Simulation summary

Within r2SCAN meta-GGA, the (10-10) facet of YMgPd (space group P-62m) (terminated by Y over Pd) is found to have an outward shift δz of outer Y atoms with respect to mid-slab of -0.19 angstrom.

The (001) surface of DyNi2P2 (space group I4/mmm) (ending in half a plane of Dy over P) was studied in r2SCAN meta-GGA, where its outward shift δz of outer Dy atoms with respect to mid-slab equals -0.26 angstrom.

The (10-11) surface of AgCSO3F3 (space group R-3) (ending in F over O (out of AgO), F, C (out of CF), S, O, F (out of CF), O, Ag (out of AgO) and F) was studied in r2SCAN+rVV10, where its outward shift δz of outer F atoms with respect to mid-slab equals -0.52 angstrom.

Within r2SCAN meta-GGA, the (01-1) surface of Y3AgO6 (space group P-1) (ending in half a plane of AgO2 over Y) is found to have an outward shift δz of outer Ag atoms with respect to mid-slab of -0.36 angstrom.

Within r2SCAN+U, the (01-1) surface of BaMoF6 (space group P-1) (ending in F over F, F and BaMo) is found to have an outward shift δz of outer F atoms with respect to mid-slab of -0.04 angstrom.

Within r2SCAN meta-GGA, the (100) facet of LaRh2P2 (space group P4/nmm) (terminated by LaRh2P2 over LaRh2P2) is found to have an outward shift δz of outer La atoms with respect to mid-slab of 0.00 angstrom.

Within r2SCAN meta-GGA, the (110) facet of BaB6 (space group Pm-3m) (terminated by a half layer of BaB2 over 2 B) is found to have an outward shift δz of outer Ba atoms with respect to mid-slab of -0.03 angstrom and an outward shift δz of outer B atoms with respect to mid-slab of -0.27 angstrom.

Within r2SCAN+rVV10, the (10-110) facet of TeSe2 (space group R-3m) (terminated by Se over Te) is found to have an outward shift δz of outer Se atoms with respect to mid-slab of -0.05 angstrom.

The (001) facet of Sc5WRu6 (space group Cmmm) (terminated by a half layer of Sc over 3 Ru) was studied in r2SCAN meta-GGA, where its outward shift δz of outer Sc atoms with respect to mid-slab equals -0.15 angstrom.

Within r2SCAN meta-GGA, the (001) facet of Ba3IrO6 (space group C2/m) (terminated by a half layer of Ba over O) is found to have an outward shift δz of outer Ba atoms with respect to mid-slab of -0.07 angstrom.

The (100) facet of CaMg2Rh (space group Pnma) (terminated by Ca over Rh) was studied in r2SCAN meta-GGA, where its outward shift δz of outer Ca atoms with respect to mid-slab equals -0.15 angstrom.

Within r2SCAN meta-GGA, the (11-20) facet of Gd6MoO12 (space group R-3) (terminated by Gd over O) is found to have an outward shift δz of outer Gd atoms with respect to mid-slab of -0.18 angstrom.